Calculated properties

When the point defect Ir_Ni in FePt2Ni [P4/mmm, no. 123] (1-in-8 replacement) is calculated with PBEsol+DMFT, the largest long-lived d-shell local moment in the paramagnetic state is 2.803 Bohr magnetons and the largest unscreened (instantaneous) d-shell local moment is 2.969 Bohr magnetons.
When the point defect Sn_As in Cs3Li3As2 [R-3m, no. 166] (1-in-8 replacement) is calculated with DFT-PBEsol, the calculated maximum gap around the Fermi energy is 0.616 eV and the calculated energy gap between occupied and unoccupied states is 0.000 eV.
When the point defect Co_Zn in cubic ZnS (1-in-27 replacement) is calculated with DFT (LDA), the M_tot per cell is 3 Bohr magnetons and the max. atomic spin moment ms is 2.296 Bohr magnetons.
When InGa5PAs5 [P1, no. 1] is calculated with SevenNet-0 (machine-learned potential), the bulk modulus B0 is 58 GPa.
When the point defect Au_Pd (6-fold site) in LuPdAl [P31m, no. 157] (1-in-9 replacement) is calculated with BLYP, the electronic DOS in a window of about ±0.4 eV centered on the Fermi energy is 0.605 states/eV per atom.
When the point defect La_i^{0} in La5Ag2In [I4/mcm, no. 140] (32 atoms/cell) is calculated with r²SCAN+SOC, the electronic DOS in a window of about ±0.4 eV centered on the Fermi energy is 1.119 states/eV per atom.
We ran r²SCAN-L on the point defect Zn_Ge (4-fold site) in Sc2Ni4GaGe3 [P-4m2, no. 115] (1-in-12 replacement) and found that its electronic DOS in a window of about ±0.4 eV centered on the Fermi energy is 0.648 states/eV per atom.
We ran DFT (r2SCAN) on RhCo(10-10) surface [P-3m1, no. 164] (film thickness 6.8 Å) (remark: doubtful: this method may have relaxed the cell to another structure than the given one) and found that its electronic DOS in a window of about ±0.2 eV centered on the Fermi energy is 1.215 states/eV per atom, its degree of spin polarisation around EF is -32.33 % and its max. atomic spin moment ms is 2.130 Bohr magnetons.
We ran HISS on ScInZnSe3(110) surface [Cmcm, no. 63] (film thickness 11.2 Å) and found that its electron affinity (EA) is 3.22 eV.
When Ti4NO [I41md] is calculated with DFT (LDA), the calculated E_gap is 0.00 eV.
When CeRh2Ge2(100) surface [I4/mmm, no. 139] (film thickness 4.1 Å) is calculated with LDA+SOC, the electronic DOS in a window of about ±0.2 eV centered on the Fermi energy is 1.974 states/eV per atom and the maximum absolute m_orb over all atomic sites is 0.324 Bohr magnetons.
When Li3AcAsP [C2/m, no. 12] is calculated with DFT-PBEsol (remark: doubtful), the effective mass of electrons is 0.26 m₀.
We ran SevenNet-l3i5 (machine-learned potential) on TaW2MoP4 [P-6m2, no. 187] and found that its C44 is 132.8 GPa, its Poisson's ratio from the Hill-averaged bulk and shear moduli is 0.324, its polycrystalline P-wave velocity is 5.813 km s⁻¹, its aggregate shear-wave velocity VS is 2.967 km s⁻¹ and its Debye temperature from elastic constants is 401.7 K.
We ran r²SCAN+D3(BJ)-ATM on In2PAs(010) surface [Cm, no. 8] (film thickness 10.6 Å) and found that its electron affinity (EA) is 4.04 eV.
We ran optB88-vdW on the point defect V_Si^{0} (next to 1 Ge, 1 Si and 2 Sn) in Sn3Ge3Si [Cm, no. 8] (42-atom cell, μi = μi(pure element)) (remark: doubtful: it includes the strain energy of another functional's geometry) and found that its formation energy E_f is 0.96 eV.
When Ba2Au5Sb2As [P-4m2, no. 115] is calculated with DFT-PBEsol, the heat of formation is -0.48 eV atom⁻¹.
When RuRh4Al5 [P4/mmm] is calculated with r²SCAN+SOC (remark: doubtful: it includes the strain energy of another functional's geometry), the heat of formation is -1.10 eV atom⁻¹.
When MnFe2CoNi2 [P4mm, no. 99] is calculated with PET-OMat-S (machine-learned potential), the lowest zone-centre optic mode frequency (negative when imaginary) is 109.6 1/cm.
We ran BLYP on SrRuNiO6 [P312, no. 149] and found that its electronic DOS in a window of about ±0.4 eV centered on the Fermi energy is 0.475 states/eV per atom, its degree of spin polarisation around EF is 38.89 % and its max. atomic spin moment ms is 1.072 Bohr magnetons.
We ran DFT-PBEsol on Co3PtNi2(11-20) surface [P3m1, no. 156] (film thickness 6.4 Å) and found that its magnetization M is 1.20 Bohr magnetons per atom.
When InGaPSb [I212121, no. 24] is calculated with DFT (LDA), the calculated energy gap between occupied and unoccupied states is 0.076 eV.
We ran MN15-L on the point defect N_i^{0} in BaBe2N2 [I4/mcm, no. 140] (30 atoms/cell) and found that its M_tot per cell is 1 Bohr magnetons and its max. atomic spin moment ms is 0.321 Bohr magnetons.
We ran DFT (r2SCAN) on the point defect V_As^{0} (4-fold site) in RbBe4As3 [P4/mmm, no. 123] (32 atoms/cell) and found that its average outward displacement of the defect's nearest neighbors is -0.123 angstrom and its displacement d_max of the most displaced host atom is 0.135 angstrom.
We ran hybrid DFT (HSE06) on the point defect Ni_Fe in CuFeCl3Br [P1, no. 1] (1-in-4 replacement) and found that its calculated maximum gap around the Fermi energy is 1.111 eV, its calculated energy gap between occupied and unoccupied states is 1.111 eV, its M_tot per cell is 2 Bohr magnetons and its max. atomic spin moment ms is 3.966 Bohr magnetons.